Computed values

DFT-LDA run on LiFeCl₄ (#82) finished: volume = 22.1 Å³ per atom
SG4 run on Sn₆Ge₂Te₅Se₃ (#71) finished: volume = 27.5 Å³ per atom
DFT (PBEsol) run on ScMo2AlIn3 (Fmm2) finished: volume = 18.8 Å³ per atom
AM05 run on Pd₉SnPb₂ (#164) finished: volume = 16.2 Å³ per atom
DFT (PBEsol) run on Ni2Pt2TiSi3 (P2) finished: volume = 13.1 Å³ per atom
MACE-MPA-0 (machine-learned potential) run on Y2ScN3 (Immm) finished: volume = 13.7 Å³ per atom
PET-OMat-S (machine-learned potential) run on ZrNiAl-type GdPdAl finished: volume = 20.6 Å³ per atom
MACE-MPA-0 (machine-learned potential) run on ScTi₂Co₃ (#123) finished: volume = 13.9 Å³ per atom